According to DD-PBE0 on HSE06 geometries, the Si-Be pair (Si(C)–Be(C)) in cubic C in #227 (charge -1, spin 1/2, about C3v symmetry, nucleus: C with 3 C at 1.51 to 1.53 Å and 1 Be at 1.61 Å, 2.51 Å from the atom with the most spin, mean of 3 alike) has a ¹³C Fermi contact term a of 17.2 MHz, a ¹³C anisotropic hyperfine parameter b (A∥ = a + 2b) of 7.65 MHz and a ∫(ρ↑ − ρ↓) dV over the atom's Voronoi cell of 0.061 electrons.
At the r2SCAN on HSE06 geometries level, the Sc-F pair (Sc(Si)–F(C)) in 4H-SiC in #186 (4H polytype, charge -1, spin 1/2, on the hexagonal site of Si and the quasi-cubic site of C, about Cs symmetry, nucleus: C with 4 Si at 1.88 to 1.89 Å, 6.36 Å from the atom with the most spin, mean of 2 alike) (remark: in a test radical the isotropic part was over 25% off the all-electron value) shows a ¹³C Fermi contact term a of 14.4 MHz and a ¹³C anisotropic hyperfine parameter b (A∥ = a + 2b) of 0.90 MHz.